Calculated properties

According to one-shot HSE06 on r2SCAN+rVV10 orbitals and geometries, the 7-cation-layer free-standing (0001) slab of hexagonal wurtzite ZnO (P63mc) (2×2 cell (36 Å²), OH⁻ on the +P face and H⁺ on the −P face, 2 each, 1 Mg-for-Zn substitution(s) in the outermost cation layer at the −P surface) (remark: not checked against measurements) has a solution energy (taking up rock-salt MgO and giving off wurtzite ZnO) of 0.191 eV per Mg.